Calculated properties

[rev-vdW-DF2] tin platinum sulfide Sn2PtS6 (C2/m), 2D form, 2-layer slab: valence band maximum below the vacuum level = 6.45 eV
[GAM] beta-tungsten, substitutional In (InW) (12-fold site), sublattice concentration 1/32: average DOS within approximately ±0.4 eV of the Fermi level = 0.501 states/eV per atom
[HSE06] scandium gallium oxide Sc4Ga2O (I4/mmm), (100) facet, film thickness 10.4 Å (remark: doubtful: this k-mesh is coarse for a metal): E_vac − EF = 3.19 eV
[PBEsol] intermetallic Ni6Au2Cu2In5 (P3m1), Co-on-Ni substitution (CoNi) (site 2 of 6), sublattice concentration 1/18: substitutional energy = 0.65 eV
[HISS] ScAgGa (P63/mmc): average DOS within approximately ±0.4 eV of the Fermi level = 0.418 states/eV per atom
[HSEsol] intermetallic CaY2Al9 (R-3m), neutral Y on the Al site (YAl) (site 2 of 3), cell size N_atoms = 48: average DOS within approximately ±0.4 eV of the Fermi level = 0.373 states/eV per atom
[vdW-DF3-opt2] potassium sodium vanadium oxide KNa2VO4, slab cut parallel to the (100) plane, thickness: approx. 14 Å, indexing: ordered cell, substitution: Se for outermost O: electron affinity = 4.61 eV
[r2SCAN+SOC] zirconium platinum germanide Zr2PtGe (P2_1/m): average DOS within approximately ±0.2 eV of the Fermi level = 0.678 states/eV per atom